* underdense amorphous InGaZnO4 of density 4.75 g/cm³, In atom (neighbours O at 2.04, 2.10, 2.14, 2.16 and 2.20 Å; nearest metal In at 3.15 Å; 4.57 Å from the defect) at an O vacancy holding two H (charge +1; as H2; the missing O was bonded to 2 In, 1 Ga and 1 Zn; nearest metals Zn at 2.2 Å, Ga at 2.3 Å, In at 2.6 Å, In at 2.6 Å and Ga at 3.2 Å): HSE06 on r²SCAN geometries (remark: not checked against measurements; a learned potential made the glass; this method's Ga and In couplings were 30 to 70% too small in two measured radicals; the isotropic part lacks core polarization; this form is never the stable one in HSE06) isotropic ¹¹⁵In HFCC 33.8 MHz, ¹¹⁵In hyperfine coupling tensor principal component (smallest in magnitude) 32.3 MHz, ¹¹⁵In A-tensor principal value (middle by absolute value) 32.4 MHz, principal value of A(¹¹⁵In) with the largest magnitude 36.6 MHz
* a-InGaZnO (In:Ga:Zn = 1:1:4), In atom (neighbours O at 2.16, 2.17, 2.20, 2.20, 2.21 and 2.35 Å; nearest metal Ga at 3.01 Å; 4.17 Å from the defect) at an O vacancy (charge +1; the missing O was bonded to 1 In and 3 Zn; nearest metals Zn at 1.7 Å, Zn at 1.9 Å, In at 2.1 Å, Zn at 2.5 Å and Ga at 3.6 Å): HSE06 on r²SCAN geometries (remark: not checked against measurements; a learned potential made the glass; it may ionize in a larger cell; this method's Ga and In couplings were 30 to 70% too small in two measured radicals; the isotropic part lacks core polarization; this form is never the stable one in HSE06) isotropic ¹¹⁵In HFCC 23.5 MHz, ¹¹⁵In hyperfine coupling tensor principal component (smallest in magnitude) 23.0 MHz, ¹¹⁵In A-tensor principal value (middle by absolute value) 23.2 MHz, principal value of A(¹¹⁵In) with the largest magnitude 24.2 MHz
* amorphous In-Ga-O with In:Ga = 2:1, In atom (neighbours O at 2.07, 2.14, 2.15 and 2.22 Å; nearest metal Ga at 3.05 Å; 2.13 Å from the defect) with the most spin in its sphere at an O vacancy (charge +1; the missing O was bonded to 4 In; nearest metals In at 2.1 Å, In at 2.2 Å, In at 2.4 Å, In at 2.5 Å and Ga at 3.4 Å): LAK on r²SCAN geometries (remark: not checked against measurements; a learned potential made the glass; it may ionize in a larger cell; the isotropic part lacks core polarization; this form is never the stable one in HSE06) isotropic ¹¹⁵In HFCC 1510 MHz, ¹¹⁵In hyperfine coupling tensor principal component (smallest in magnitude) 1467 MHz, ¹¹⁵In A-tensor principal value (middle by absolute value) 1472 MHz, principal value of A(¹¹⁵In) with the largest magnitude 1590 MHz
* amorphous In-Ga-O with In:Ga = 1:1, In atom (neighbours O at 2.05, 2.06, 2.16, 2.25 and 2.42 Å; nearest metal Ga at 3.04 Å; 2.44 Å from the defect) at an O vacancy (charge +1; the missing O was bonded to 3 In; nearest metals In at 2.0 Å, In at 2.0 Å, In at 2.4 Å, Ga at 3.2 Å and In at 3.5 Å): LAK on r²SCAN geometries (remark: not checked against measurements; a learned potential made the glass; the isotropic part lacks core polarization; this form is never the stable one in HSE06) isotropic ¹¹⁵In HFCC 168 MHz, ¹¹⁵In hyperfine coupling tensor principal component (smallest in magnitude) 162 MHz, ¹¹⁵In A-tensor principal value (middle by absolute value) 165 MHz, principal value of A(¹¹⁵In) with the largest magnitude 177 MHz